First-principles data

Crystal & Symmetry & Method & Formation energy [eV/atom] \\
\hline
aluminum niobate & No. 63 & DFT (r2SCAN) & -2.99 \\